DFT results

PBEsol run on ZrPtGe (No. 216), (110)-oriented surface, 6.5 Å film finished: surface energy = 2.12 J/m^2
PET-OMAD-S (machine-learned potential) run on Hf2TiN3 (No. 139), (001)-oriented surface, 13.5 Å film finished: surface energy = 1.15 J/m^2
PET-MAD-S 1.6 (machine-learned potential) run on ordered Mg0.5Cd0.5F2 (No. 65), (100)-oriented surface, 10.4 Å film finished: surface energy = 0.74 J/m^2
r2SCAN run on ordered In0.2Ga0.8P0.6As0.4 (No. 8), (010)-oriented surface, 5.9 Å film (remark: doubtful: it includes the strain energy of another functional's geometry) finished: surface energy = 0.80 J/m^2
PBE run on wurtzite ZnO (P63mc), (11-20) surface, 9.9 Å film finished: surface energy = 0.89 J/m^2
PBEsol run on PdNiGeSi (No. 25), (110)-oriented surface, 4.7 Å film (remark: doubtful: it includes the strain energy of another functional's geometry) finished: surface energy = 0.95 J/m^2
bond-order (force field) run on wurtzite CdTe (No. 186), (10-10)-oriented surface, 16.2 Å film finished: surface energy = 0.49 J/m^2
LDA run on Ag (Fm-3m), (001) surface, 12.0 Å film finished: surface energy = 1.29 J/m^2 [experimental value: Ag (Fm-3m): mean surface energy 1.14 J/m²]
r²SCAN+D3(BJ)-ATM run on bcc Mo, (110)-oriented surface, 11.1 Å film finished: surface energy = 3.31 J/m^2 [experimental value: Mo (Im-3m): mean surface energy 1.96 J/m² (solid-vapor, at the melting point)]
r2SCAN run on NaCrSe2 (No. 166), (11-20)-oriented surface, 3.7 Å film finished: surface energy = 0.56 J/m^2
LDA run on Ta2Nb2BC (P-3m1), (10-10) surface, 8.1 Å film finished: surface energy = 3.55 J/m^2
PBE run on ordered Cd0.5Zn0.5S (No. 156), (11-20)-oriented surface, 3.9 Å film finished: surface energy = 0.24 J/m^2
rigid-ion Morse (force field) run on wurtzite MgO (P63mc), (11-20) surface, 5.0 Å film finished: surface energy = 1.28 J/m^2 [experimental value: MgO (Fm-3m): surface energy 1.2 J/m² (single crystal, solid-vapour)]
Tersoff (force field) run on CSi3 (No. 156), (11-20)-oriented surface, 11.8 Å film finished: surface energy = 0.76 J/m^2
LDA run on MgZn2O3 (No. 156), (11-20)-oriented surface, 9.6 Å film finished: surface energy = 1.36 J/m^2
PBEsol run on BaCdSbF (No. 129), (100)-oriented surface, 9.3 Å film (remark: doubtful: it includes the strain energy of another functional's geometry) finished: surface energy = 0.53 J/m^2